Computed values

C6H10CoO6 (C2/c, No. 15) by r2SCAN+U+rVV10 -> rate of change of the band gap with pressure -95.8 meV/GPa, calculated band gap volume deformation potential 3.20 eV, calculated dE_g^dir/d ln V 3.30 eV, d ln M/d ln V -0.03, incompressibility K 33.4 GPa
NaBaZrF7 (Pnma, No. 62) by r2SCAN meta-GGA -> rate of change of the band gap with pressure 2.0 meV/GPa, calculated band gap volume deformation potential -0.10 eV, calculated dE_g^dir/d ln V -0.17 eV, incompressibility K 52.1 GPa
Ba3Sc2O5S (P4/mmm, No. 123) by r2SCAN meta-GGA -> rate of change of the band gap with pressure 64.4 meV/GPa, calculated band gap volume deformation potential -5.45 eV, calculated dE_g^dir/d ln V -3.80 eV, incompressibility K 84.6 GPa
KAuC2 (P4/mmm) by r2SCAN meta-GGA -> rate of change of the band gap with pressure -68.1 meV/GPa, calculated band gap volume deformation potential 1.47 eV, calculated dE_g^dir/d ln V 0.77 eV, incompressibility K 21.5 GPa
KLa(SO4)2·H2O (P3221) by r2SCAN meta-GGA -> rate of change of the band gap with pressure 114 meV/GPa, calculated band gap volume deformation potential -5.30 eV, calculated dE_g^dir/d ln V -5.25 eV, incompressibility K 46.6 GPa
RhSi3P3 (P21, No. 4) by r2SCAN meta-GGA -> rate of change of the band gap with pressure 9.0 meV/GPa, calculated band gap volume deformation potential -1.19 eV, calculated dE_g^dir/d ln V -1.62 eV, incompressibility K 132 GPa
Cu2MoS4 (P-42m, No. 111) by r2SCAN+rVV10 -> rate of change of the band gap with pressure -82.1 meV/GPa, calculated band gap volume deformation potential 1.93 eV, calculated dE_g^dir/d ln V 0.82 eV, incompressibility K 23.5 GPa
La2S3 (Pnma, No. 62) by r2SCAN+rVV10 -> rate of change of the band gap with pressure -32.0 meV/GPa, calculated band gap volume deformation potential 2.38 eV, calculated dE_g^dir/d ln V 2.38 eV, incompressibility K 74.4 GPa
KNaNbOF5 (P4/nmm, No. 129) by r2SCAN meta-GGA -> rate of change of the band gap with pressure 7.8 meV/GPa, calculated band gap volume deformation potential -0.27 eV, calculated dE_g^dir/d ln V -0.36 eV, incompressibility K 34.8 GPa
HfOSe (P213, No. 198) by r2SCAN meta-GGA -> rate of change of the band gap with pressure -9.7 meV/GPa, calculated band gap volume deformation potential 1.36 eV, calculated dE_g^dir/d ln V 0.52 eV, incompressibility K 141 GPa
C6H4Cl2CuN2S (P21/m, No. 11) by r2SCAN+rVV10 -> rate of change of the band gap with pressure -52.2 meV/GPa, calculated band gap volume deformation potential 0.97 eV, calculated dE_g^dir/d ln V 0.67 eV, d ln M/d ln V 0.05, incompressibility K 18.7 GPa
CsErCdTe3 (Cmcm, No. 63) by r2SCAN+rVV10 (remark: 4f levels left out) -> rate of change of the band gap with pressure -93.5 meV/GPa, calculated band gap volume deformation potential 1.99 eV, calculated dE_g^dir/d ln V 0.93 eV, incompressibility K 21.2 GPa
KCrO2 (P63/mmc, No. 194) by r2SCAN+U -> rate of change of the band gap with pressure 10.8 meV/GPa, calculated band gap volume deformation potential -1.39 eV, calculated dE_g^dir/d ln V -1.50 eV, d ln M/d ln V 0.20, incompressibility K 128 GPa
ZnCN2 (I-42d, No. 122) by r2SCAN meta-GGA -> rate of change of the band gap with pressure 35.3 meV/GPa, calculated band gap volume deformation potential -2.05 eV, calculated dE_g^dir/d ln V -1.88 eV, incompressibility K 58.0 GPa
CuGaSnS4 (I-4, No. 82) by r2SCAN meta-GGA -> rate of change of the band gap with pressure 52.4 meV/GPa, calculated band gap volume deformation potential -2.34 eV, calculated dE_g^dir/d ln V -2.34 eV, incompressibility K 44.7 GPa
Ba3NiRuSbO9 (P-3m1) by r2SCAN+U -> rate of change of the band gap with pressure -7.4 meV/GPa, calculated band gap volume deformation potential 0.89 eV, calculated dE_g^dir/d ln V 1.21 eV, d ln M/d ln V 0.09, incompressibility K 120 GPa